Computed values

formula; space group; system; functional; remark; result
cubic Y2O3; Ia-3; vacancy of O next to interstitial H, charge -1, C1 symmetry, local vibrational mode: the highest of 3; r2SCAN; -; "harmonic vibrational frequency 1137 cm^-1; ω_harm (defect H → D) 816 cm^-1"
Ta(NMe2)5 adsorbed on bare θ-TaN(0001), ending in Ta; -; adsorbed as the whole molecule, 1.12 per square nanometre; rev-vdW-DF2; "the same calculation in r2SCAN+rVV10 missed its lab check; the surface is metastable, as it has a lower form; at best metastable, as a reacted form is lower in r2SCAN+rVV10"; adsorption energy E_ads (negative = exothermic) -1.99 eV
cubic Sc2O3; Ia-3; N on O's site next to a vacancy of Sc, in its lowest form at each charge; HSE06; "its two charges lie on unlike sites or axes; not checked against measurements"; (4+/2+) level relative to the valence band maximum 1.08 eV
initially unpassivated 4H-SiC(11-20) with 11.2 nm⁻² adsorbed F; -; simulation cell with a 1.07 nm² cross-section parallel to the surface; r2SCAN+rVV10; a rebuilt layer, which a real surface needn't reach; number of broken back bonds per cell 9
Al(CH3)2 adsorbed on Al/Ir-terminated IrAl(110) precovered with 2.9 PF3 per nm²; -; 1.02 nm² cell; RPBE//rev-vdW-DF2; "the same calculation in rev-vdW-DF2 missed its lab check on clean surfaces; a bond is so stretched that an adsorbate may be little more than its pieces"; "formation energy, ΔE_form, using solid Al, CH4 gas and H2 gas as references 0.55 eV; change in adsorption energy relative to the clean surface (positive = weaker binding) 0.29 eV"
H-adsorbed Nb(110) (θ = 19.6 H/nm², initially adsorbate-free surface); -; reaction H(g) → H(surface), simulation cell with a 0.92 nm² cross-section parallel to the surface; r2SCAN+rVV10; this method missed its lab check; avg. reaction energy, zero to current coverage -3.23 eV
V_O point defect at the 180° DW on (010) in o-HfO2 (Pca2_1); -; with the tetragonal pattern kept and the polar layers in register, at -2% biaxial strain across the polar axis, charge 0, defect at (0.25, 0.75, 0.25) of the non-polar parent's cell, 3-fold O site, one defect per 52 Å² of wall; PBEsol on r2SCAN+rVV10 geometries; not checked against measurements; "domain-wall binding energy of the defect (positive = bound) 0.064 eV; absolute energy difference between the two domains 0.000 eV"
Si-C bond-breaking step in wet etching of low-k SiCOH (modeled by the Si(OH)3-CH3 cluster) by aqueous HF2⁻; -; 4 additional explicit H₂O, etchant at 1 mol L⁻¹, associative reaction path; ωB97M-V/SMD//B3LYP-D4; this method missed its lab check; "free energy of the pre-reaction complex with respect to the isolated reactants at 25 °C 10.5 kJ mol⁻¹; relative Gibbs energy of TS1 (Si-F formation, 25 °C, separated reactants taken as zero) 65.1 kJ mol⁻¹; Gibbs free energy change for forming the intermediate adduct from the separated reactants at 25 °C 46.7 kJ mol⁻¹; free energy of the second transition state (Si–C bond breaking and hydrogen transfer) relative to the isolated reactants at 25 °C 153.1 kJ mol⁻¹; G_rel of the product complex (25 °C, reference: infinitely separated reactants) -93.7 kJ mol⁻¹"
amorphous Ga-Zn oxide (Ga:Zn = 1:5); -; "Zn atom (bonded to 4 O; 3.10 Å from the defect) at interstitial H (charge -1; as a hydroxyl; nearest metals Ga at 2.4 Å, Zn at 2.4 Å, Zn at 2.8 Å, Zn at 3.0 Å and Zn at 3.1 Å)"; LAK on r2SCAN geometries; "such values missed their lab check; a learned potential made the glass; metals trap two of the electrons, and in HSE06 such forms are almost never as stable as charge +1; includes a lasting rearrangement of the glass"; C_Q(⁶⁷Zn) -21.6 MHz
rhodium aluminide; Pm-3m, #221; calcium diffusion via vacancies, substitutional on the Al site, paired with V_Al; RPBE on r2SCAN geometries; "the same calculation in r2SCAN missed its lab check; an upper bound"; extrinsic diffusion activation energy (fixed vacancy concentration) 1.83 eV
post-reaction complex of the silylation Ta(CH3O)5 + Si2H6 → Ta(CH3O)4(SiH3) + SiH3OCH3 in the gas phase; -; singlet spin state; ωB97M-V//ωB97X-D3(BJ); not checked against measurements; ΔH(298 K) relative to separated reactants -13.2 kJ mol⁻¹
tetragonal SrTiO3(001) with TiO2 termination, initially bare, after uptake of 0.8 HF/nm²; -; reaction HF(g) → HF(surface, split or whole), simulation cell with a 1.21 nm² cross-section parallel to the surface; RPBE//r2SCAN+rVV10; not checked against measurements; avg. reaction energy, zero to current coverage -1.62 eV
shorted Hf0.5Zr0.5O2-based FeCAP (Pca21 phase, (111) orientation) with Pt(111) electrodes; -; 6 cation planes thick, ordered alloy, fcc Pt strained to fit the film, abrupt single-domain model, polarization counted from cubic fluorite, with Y in place of all the outermost cations and 1/2 O removed for each outermost cation at its top interface, polarized away from the top interface; LDA on r2SCAN+rVV10 geometries; not checked against measurements; out-of-plane internal field E_int in the film (positive if parallel to the polarization) -6.0 MV/cm
clean RuAl(110) surface; -; ordered monolayer of the phosphonic acid C4H11O3P (R-PO(OH)2 → RPO3H* + ½ H2, R = butyl), molecules packed at 3.99 per nm², 1 to a cell; rev-vdW-DF2; "this kind of calculation missed its lab check; r2SCAN+rVV10's magnetism here may be an artefact"; SAM thickness (uncoated surface's top atom to molecules' top atom, H atoms excluded) 6.8 Å
acetic acid adsorbed on bare α-Al2O3(1-102); -; adsorbed as the whole molecule, 0.82 per square nanometre; r2SCAN+rVV10; at best metastable, as a reacted form is lower in r2SCAN+rVV10; adsorption energy E_ads (negative = exothermic) -2.04 eV
aqueous-phase [FeI2(H2O)4]+; -; octahedral, S = 5/2; B3LYP-D4/C-PCM with no outer waters; -; "d(O–H) of the most positively charged hydrogen 0.972 Å; zero-point energy 262.8 kJ mol⁻¹; co-ordination number of the iron centre 6"
amorphous mixed oxide of indium, gallium and zinc in the atomic proportions 2:3:1; -; "O atom (neighbours Ga at 1.81 Å (which has 4 O), In at 2.14 Å (5 O), In at 2.17 Å (4 O); 3.38 Å from the defect) at an O vacancy (charge 0; the missing O was bonded to 3 In; nearest metals In at 1.8 Å, In at 2.0 Å, In at 2.5 Å, Zn at 3.4 Å and Ga at 3.5 Å)"; r2SCAN ΔSCF; "not checked against measurements; a learned potential made the glass"; ΔBE(O 1s) relative to the O mean in the defect-free film -0.76 eV
(0001)-oriented β-Si3N4 covered by NH2 and NH species at respective areal densities of 6.0 and 6.0 per nm²; -; "etch step (*N)2Si(OH)2 + HF(g) → (*N)SiF(OH)2 + *NH (HF breaking the Si-N back bond; once the site has reacted with 1 H2O; the site also has a dative bond to *NH2), computational cell spanning 1.50 nm² in the surface plane"; HSE06-D3(BJ)//r2SCAN+rVV10; "includes the relief of any strain from the step before; other bonds change too"; theoretical energy gap Eg of the thin slab with its surface states after reaction, before product desorption 4.29 eV
V_O in amorphous In-Sn-Zn-O (In:Sn:Zn = 1:1:1 at. ratio); -; site-averaged; HSE06; "a learned potential made the glass; probably too shallow; leaves out levels buried in the valence band, so may be too shallow; some of its traps are shallow in r2SCAN, and may ionise in a larger cell"; occupied Kohn-Sham defect level with respect to the conduction band edge, charge 0 -0.85 eV
acidic Si–O hydrolysis (cluster: Si(CH3)(OH)2-OSiH3, model for: low-k SiCOH, etchant: aq. H3O⁺); -; with 1 more explicit water and 1 M etchant, adduct-forming associative path; DLPNO-CCSD(T)/CBS//B3LYP-D4 plus ωB97M-V/SMD solvation; "this method missed its lab check; with so few waters the separated reactants lie too high, so the etchant seems too reactive"; "free energy of the pre-reaction complex with respect to the isolated reactants at 25 °C 22.6 kJ mol⁻¹; Gibbs free energy of the first transition state (Si-O bond formation and H transfer) relative to the separated reactants at 25 °C 77.1 kJ mol⁻¹; Gibbs free energy change for forming the intermediate adduct from the separated reactants at 25 °C 75.7 kJ mol⁻¹; ΔG_TS2 (Si-O breaking + H transfer, T = 25 °C, relative to the free reactants) 81.3 kJ mol⁻¹; G_rel of the product complex (25 °C, reference: infinitely separated reactants) 43.1 kJ mol⁻¹"
the reaction Si2H6* → 2 SiH3* on Si-terminated NbSi2(10-12) precovered with 6.5 Br per nm²; -; 1.53 nm² cell; optB88-vdW//rev-vdW-DF2; "the same calculation in rev-vdW-DF2 missed its lab check on clean surfaces' barriers; the surface itself rearranges; the layer rearranges into a higher form than its reference, and a lower one may exist; only an estimate, as no saddle converged; it binds differently on the clean surface; the clean surface's value is doubtful"; TS energy shift, covered minus clean surface, gas-referenced 1.91 eV
Si2H6* → SiH3SiH2* + H* step on Si-terminated t-WSi2(112) at a CH3 precoverage of 4.8 nm⁻²; -; 1.24 nm² of surface per periodic cell; r2SCAN+rVV10//rev-vdW-DF2; "the same calculation in rev-vdW-DF2 missed its lab check on clean surfaces' barriers; the layer rearranges into a higher form than its reference, and a lower one may exist"; Ea,rev (from separately adsorbed products) 0.67 eV
Ga2O3 in non-crystalline form; -; reaction Ga-O + H2 → Ga-H + H-O of one molecule with one Ga-O bond, one 1.78 Å bond screened for low saddle-point and product energies, nearest neighbours 4 O for the attacked Ga and 2 Ga for the leaving O, whose bond angle is 140°; r2SCAN+rVV10; "barely checked against measurements; a learned potential made the glass; probably about 0.2 eV too low, to judge by coupled cluster on molecules; the search is unsure in glasses with a metal; reducing the cations instead may be far more favourable; the attacked bond doesn't fully break"; "TS energy (relative to the isolated molecule and bare glass) 0.57 eV; energy barrier relative to the most stable pre-reaction complex at the bond 0.35 eV"
the reaction MoH2Cp2* → MoH2(Cp)* + (Cp)* on Si-terminated tetragonal MoSi2(112) precovered with 3.6 N(CH3)2 per nm²; -; 1.65 nm² cell; optB88-vdW//rev-vdW-DF2; "the same calculation in rev-vdW-DF2 missed its lab check on clean surfaces' barriers; a lower path may have been missed; DFT didn't follow the whole path"; "forward activation barrier from the adsorbed reactant 1.70 eV; transition-state level on the energy profile, with the gas-phase reactant as zero 1.01 eV"
HfZrO4; Pc; La on Hf's site next to a vacancy of O, polar orthorhombic phase, Hf and Zr in alternate (001) planes, charge -2, spin 1/2, on the O site with 2 Hf and 1 Zr at a mean 2.11 Å, about C1 symmetry, nucleus: Zr with 7 O at 2.00 to 2.29 Å, with the most spin; DD-PBE0 on HSE06 geometries; not checked against measurements; quadrupole interaction constant eQV_zz/h for zirconium-91 -30.4 MHz
(110)-oriented germanium in which every top surface atom carries one H atom; -; "etch step (*Ge)(*GeH)GeF2 + H2O(g) → (*Ge)GeF2(OH) + *GeH2 (H2O breaking the Ge-Ge chain bond; once the site has reacted with 1 HF), computational cell spanning 1.36 nm² in the surface plane"; transition-state theory on HSE06-D3(BJ)//r2SCAN+rVV10; r2SCAN+rVV10 missed its lab check on barriers; "log10(r/s⁻¹) for barrier crossing per vacant site from the gas at 1 Torr and 25 °C -20.5; log10(r/s⁻¹) for barrier crossing per vacant site from the gas at 1 Torr and 250 °C -10.9; log10(r/s⁻¹) for barrier crossing per vacant site from the gas at 1 Torr and 600 °C -5.7; log10 of the rate constant in s⁻¹ for passage from the adsorbed state through the TS at 25 °C -14.3; log10 of the rate constant in s⁻¹ for passage from the adsorbed state through the TS at 250 °C -3.4"
Si(111)(2×2) surface reconstructed with adatoms and rest atoms, no adsorbates; -; etch step CH3Cl(g) → CH3 (on 1 Si) + Cl (on 1 Si) (CH3Cl breaking its C-Cl bond), simulation cell with a 1.54 nm² cross-section parallel to the surface; transition-state theory on RPBE//r2SCAN+rVV10; not checked against measurements; "log10(rate/s⁻¹) per free site, from the gas at 1 Torr and 25 °C -7.8; log10(rate/s⁻¹) per free site, from the gas at 1 Torr and 250 °C -3.6; log10(rate/s⁻¹) per free site, from the gas at 1 Torr and 600 °C -1.2"
reaction Mo(PhEt)2* → Mo(PhEt)* + PhEt* on Mo(110) precovered with 4.6 O per nm²; -; 1.75 nm² cell, PhEt: ethylbenzene; optB88-vdW//rev-vdW-DF2; "the same calculation in rev-vdW-DF2 missed its lab check on clean surfaces' barriers; the path may rise further; only an estimate, as no saddle converged"; forward activation barrier from the adsorbed reactant 0.90 eV
indium gallium oxide (amorphous, 2 In per 1 Ga); -; In atom (bonded to 6 O at 2.17 to 2.45 Å), defect-free, melt-quenched sample 7; LAK on r2SCAN geometries; "such values missed their lab check, which had only other elements; a learned potential made the glass; the sign means little, as η is near 1"; QCC C_Q for In-115 195 MHz
splitting of surface-bound AlH(N(CH3)2) into surface-bound AlH and N(CH3)2 fragments on the Al-terminated (100) face of NiAl; -; -; rev-vdW-DF2; this method missed its lab check; forward activation barrier from the adsorbed reactant 0.72 eV
O diffusion along the Σ5 (210)[001] symmetric tilt grain boundary in fcc Au; -; -; r2SCAN; this method missed its lab check; "activation energy for migration of interstitial O along [001] 0.28 eV; activation energy for migration of interstitial O along [1-20] 0.39 eV"
monoclinic ZrO2; P21/c; C on O's site, on the O site with 3 Zr neighbours at a mean 2.09 Å, net spin 2 μB at charge +2 and 1 μB at charge +1, in a metastable form at charge +1; DD-r2SCAN; "one charge is never the lowest (negative U); the spin is unsure; from an extrapolated curve; such barriers missed their lab check, and real ones can be far lower"; ΔEb for electron capture, q = +2 (classical, from potential energy curves along the configuration coordinate) 0.64 eV